Simulation summary

ωB97X-D3(BJ) predicts that the gas-phase conversion of NbH3F2 to NbH4F via protonolysis by H2 with release of HF has a change in entropy from reactants to products at 298 K and 1 bar of 33.5 J/(mol K) and a vibrational zero-point term in Δ_rH of 4.9 kJ mol⁻¹.

ωB97X-D3(BJ) predicts that the gas-phase abstraction Ni(Me-amd)2 + OH → Ni(CH3NC(CH2)NCH3)(Me-amd) + H2O (Me-amd: N,N'-dimethylacetamidinate) has a change in entropy from reactants to products at 298 K and 1 bar of 17.9 J/(mol K) and a vibrational zero-point term in Δ_rH of -3.7 kJ mol⁻¹.

ωB97X-D3(BJ) gives the gas-phase ligand exchange NbH3Cl2 + SiH4 → NbH4Cl + SiH3Cl a change in entropy from reactants to products at 298 K and 1 bar of 22.5 J/(mol K) and a vibrational zero-point term in Δ_rH of -2.6 kJ mol⁻¹.

ωB97X-D3(BJ) gives the gas-phase Cp protonolysis CpTa(CO)4 + CH3OH → Ta(CH3O)(CO)4 + CpH a change in entropy from reactants to products at 298 K and 1 bar of 13.5 J/(mol K) and a vibrational zero-point term in Δ_rH of -3.6 kJ mol⁻¹.

ωB97X-D3(BJ) gives the gas-phase ligand exchange ReF6 + Zn(C2H5)2 → Re(C2H5)F5 + Zn(C2H5)F a change in entropy from reactants to products at 298 K and 1 bar of 3.8 J/(mol K) and a vibrational zero-point term in Δ_rH of 5.2 kJ mol⁻¹.

ωB97X-D3(BJ) predicts that the SiH(CH2)(CH3)2 + HCl abstraction channel of the gas-phase Cl + SiH(CH3)3 reaction has a change in entropy from reactants to products at 298 K and 1 bar of 40.0 J/(mol K) and a vibrational zero-point term in Δ_rH of -18.4 kJ mol⁻¹.

ωB97X-D3(BJ) predicts that the gas-phase ligand exchange MoH2(EtCp)2 + AlH3 → MoH3(EtCp) + AlH2(EtCp) has a change in entropy from reactants to products at 298 K and 1 bar of 88.3 J/(mol K) and a vibrational zero-point term in Δ_rH of -8.6 kJ mol⁻¹.

ωB97X-D3(BJ) gives the gas-phase abstraction Co(tmeda)Cl2 + OH → Co(CH3N(CH3)CH2CHN(CH3)CH3)Cl2 + H2O (tmeda: tetramethylethylenediamine) (remark: spin-contaminated) a change in entropy from reactants to products at 298 K and 1 bar of 23.6 J/(mol K) and a vibrational zero-point term in Δ_rH of -2.8 kJ mol⁻¹.

ωB97X-D3(BJ) gives the gas-phase protolysis Pt(CH3)(cod)Cl + HCl → Pt(cod)Cl2 + CH4 (cod: 1,5-cyclooctadiene) a change in entropy from reactants to products at 298 K and 1 bar of -14.6 J/(mol K) and a vibrational zero-point term in Δ_rH of 7.7 kJ mol⁻¹.

ωB97X-D3(BJ) gives the gas-phase conversion of SiCl2(OH)2 to SiCl(OH)3 via protonolysis by H2O with release of HCl a change in entropy from reactants to products at 298 K and 1 bar of -8.6 J/(mol K) and a vibrational zero-point term in Δ_rH of -4.9 kJ mol⁻¹.

ωB97X-D3(BJ) gives the gas-phase oxidative addition WCp2 + HBr → WHCp2Br a change in entropy from reactants to products at 298 K and 1 bar of -162.6 J/(mol K) and a vibrational zero-point term in Δ_rH of 19.0 kJ mol⁻¹.

ωB97X-D3(BJ) gives the abstraction reaction RuCl4 + CH3 → RuCl3 + CH3Cl in the gas phase (remark: a ground state's spin is unsure) a change in entropy from reactants to products at 298 K and 1 bar of 29.6 J/(mol K) and a vibrational zero-point term in Δ_rH of 17.7 kJ mol⁻¹.

ωB97X-D3(BJ) gives the gas-phase protolysis Ta(CH3O)5 + N2H4 → Ta(NH2NH)(CH3O)4 + CH3OH a change in entropy from reactants to products at 298 K and 1 bar of -21.4 J/(mol K) and a vibrational zero-point term in Δ_rH of -0.9 kJ mol⁻¹.

ωB97X-D3(BJ) gives the gas-phase conversion of MoCl3I2 to MoCl2I3 via protonolysis by HI with release of HCl a change in entropy from reactants to products at 298 K and 1 bar of 2.4 J/(mol K) and a vibrational zero-point term in Δ_rH of 2.0 kJ mol⁻¹.

ωB97X-D3(BJ) predicts that the gas-phase reaction Hf(MeCp)2(CH3)2 + SiF(OH)(OSiH3)2 → Hf(OSiF(OSiH3)2)(MeCp)2(CH3) + CH4 (second reactant: a molecular model of a silanol beside a fluoride; surface modeled: silica) has a change in entropy from reactants to products at 298 K and 1 bar of -74.6 J/(mol K) and a vibrational zero-point term in Δ_rH of 3.1 kJ mol⁻¹.

ωB97X-D3(BJ) predicts that the vapor-phase conversion of RuH2(PF3)3 into RuH3(SiHCl2)(PF3)3 via SiH2Cl2 oxidative addition has a change in entropy from reactants to products at 298 K and 1 bar of -189.9 J/(mol K) and a vibrational zero-point term in Δ_rH of 5.2 kJ mol⁻¹.

ωB97X-D3(BJ) predicts that the vapor-phase ligand metathesis of RhF6 with AlI3 giving RhF5I and AlFI2 (remark: spin-contaminated; a ground state's spin is unsure) has a change in entropy from reactants to products at 298 K and 1 bar of 32.0 J/(mol K) and a vibrational zero-point term in Δ_rH of -2.8 kJ mol⁻¹.

ωB97X-D3(BJ) gives the gas-phase protolysis SiH2I2 + HBr → SiHBrI2 + H2 a change in entropy from reactants to products at 298 K and 1 bar of -22.0 J/(mol K) and a vibrational zero-point term in Δ_rH of -7.8 kJ mol⁻¹.

ωB97X-D3(BJ) predicts that the vapor-phase ligand metathesis of GeH4 with SiCl4 giving GeH3Cl and SiHCl3 has a change in entropy from reactants to products at 298 K and 1 bar of 29.4 J/(mol K) and a vibrational zero-point term in Δ_rH of 4.7 kJ mol⁻¹.

ωB97X-D3(BJ) predicts that the gas-phase ligand exchange WH2Cp2 + SiCl4 = WHClCp2 + SiHCl3 has a change in entropy from reactants to products at 298 K and 1 bar of 16.4 J/(mol K) and a vibrational zero-point term in Δ_rH of 2.9 kJ mol⁻¹.

ωB97X-D3(BJ) predicts that the gas-phase reaction Hf(N(CH3)2)3Cp + SiH(NH2)3 → HfH(N(CH3)2)3 + Si(NH2)3(cyclo[CHCHCHCHCH]) (second reactant: a molecular model of a hydride on nitride; surface modeled: silicon nitride) has a change in entropy from reactants to products at 298 K and 1 bar of 21.8 J/(mol K) and a vibrational zero-point term in Δ_rH of -8.5 kJ mol⁻¹.

ωB97X-D3(BJ) predicts that the gas-phase abstraction Co(EtCp)2 + CH3 → Co(cyclo[C(CH2CH2)CHCHCHCH])(EtCp) + CH4 (remark: a species has a lower, rearranged form) has a change in entropy from reactants to products at 298 K and 1 bar of 3.8 J/(mol K) and a vibrational zero-point term in Δ_rH of -0.4 kJ mol⁻¹.